Simulation summary

At the r2SCAN level, orthorhombic Sc11Ni4Al9 intermetallic (Cmmm) shows a theoretical VBM–CBM gap of 0.00 eV.
At the HSE06 level, NaCeCl4 (P-1) shows a theoretical VBM–CBM gap of 4.59 eV.
At the HSE06 level, monoclinic potassium copper selenide (KCu3Se2) (C2/m) shows a theoretical VBM–CBM gap of 1.04 eV.
According to HSE06, scheelite-type SrMoO4 has a theoretical VBM–CBM gap of 5.25 eV.
At the HSE06 level, MgB4O7 (Cmcm) shows a theoretical VBM–CBM gap of 8.93 eV.
According to r2SCAN, tetragonal CaYGa2 intermetallic (P4/mmm) has a theoretical VBM–CBM gap of 0.00 eV.
At the HSE06 level, monoclinic magnesium cobalt oxide (MgCo4O8) (C2) shows a theoretical VBM–CBM gap of 2.61 eV.
According to HSE06, orthorhombic cesium iron uranium selenide (CsFeUSe3) (Cmcm) has a theoretical VBM–CBM gap of 0.00 eV.